Calculated properties

Crystal & Case & Method & Remark & ΔE$_{removal}$ at the most favorable site found, with any ligands drawn from the surface [eV] \\
\hline
AlN(10-10), with one F on each top Al and one H on each top N, after adsorbing 6.5 HF per nm² & removal of one surface atom as NH3(g), A = 0.93 nm² per surface cell & rev-vdW-DF2//r²SCAN+rVV10 & not checked against measurements; a rebuilt layer, which a real surface needn't reach; an upper bound & 1.32 \\
surface formed by adsorbing HF on bare InP(110) at an areal density of 6.1 nm⁻² & removal of one surface atom as InF3(g), A = 1.47 nm² per surface cell & HSE06//r²SCAN+rVV10 & not checked against measurements; an upper bound & 4.21 \\
HF/a-Al$_2$O$_3$ (coverage 7.2 nm⁻², clean starting surface) & removal of one surface atom as AlF3(g), A = 1.11 nm² per surface cell & rev-vdW-DF2//r²SCAN+rVV10 & not checked against measurements; a rebuilt layer, which a real surface needn't reach; an upper bound; one patch of a glass that a learned potential made & 3.94 \\
Br-covered Al(111) at a coverage of 3.6 Br atoms/nm², starting from the clean surface & removal of one surface atom as AlBr(g), A = 0.83 nm² per surface cell & rev-vdW-DF2//r²SCAN+rVV10 & not checked against measurements; an upper bound & 1.86 \\
TiN(111), with a full layer of O in the places of the next N, after adsorbing 12.9 Cl per nm² & removal of one surface atom as TiCl3(g), A = 0.93 nm² per surface cell & r²SCAN+rVV10 & not checked against measurements; a rebuilt layer, which a real surface needn't reach; an upper bound & 2.90 \\
initially bare Si0.5Ge0.5(100), with buckled dimers (p(2×2)), after adsorbing 13.1 F per nm² & removal of one surface atom as SiF4(g), 1.23 nm² cell & r²SCAN+rVV10 & not checked against measurements; a rebuilt layer, which a real surface needn't reach; an upper bound; one random arrangement of the alloy & 1.31 \\
bare RuAl(110) following hydrogen adsorption, 4.0 × 10¹⁴ cm⁻² H added & removal of one surface atom as AlH3(g), A = 1.00 nm² per surface cell & RPBE//r²SCAN+rVV10 & not checked against measurements; an upper bound; its electronic state is in doubt; r2SCAN+rVV10's magnetism here may be an artefact & 6.05 \\
initially bare Rh(111), after adsorbing 5.4 H per nm² & removal of one surface atom as Rh(g), 0.75 nm² cell & RPBE//r²SCAN+rVV10 & not checked against measurements; an upper bound; its electronic state is in doubt; r2SCAN+rVV10's magnetism here may be an artefact & 6.06 \\